First-principles data

- Ga2Al4Sb5As [Cm]: PET-MAD-S 1.6 (machine-learned potential) formation energy -0.3 eV per atom
- Ni3Cd [I4/mmm], cell parameters taken from Ni3Ga: WC average DOS within approximately ±0.2 eV of the Fermi level 1.298 states/eV per atom, average electron speed at the Fermi level 1.749 10⁵ m/s, near-E_F spin polarization -49.33 %, largest local magnetic moment (spin contribution) 0.306 μ_B
- Ti3Se4Te2 [P3m1], P = 3 GPa: HSE06+D3(BJ) calculated band-gap energy 0.0 eV
- LuAu2 [P6/mmm], +3.6% [0001] uniaxial strain, lateral dimensions fixed: vdW-DF-cx (remark: without LO-TO splitting) ω_max(Γ) 162 cm^-1
- C14H20AuF12N2O2 [P2/c]: r2SCAN+D3(BJ) average volume per atom 10 Å^3/atom
- Mg2CdSn2S5 [R3m]: SevenNet-0 (machine-learned potential) formation energy -0.8 eV per atom
- BeSiN2 (beryllium silicon nitride) [Pmn21]: DFT (r2SCAN) relative energy vs. Pna21 ordering 138.9 meV/atom
- Zr2Mo2CN3 [Imm2], -0.5% strain applied along the [010] axis: DFT (r2SCAN) average volume per atom 11 Å^3/atom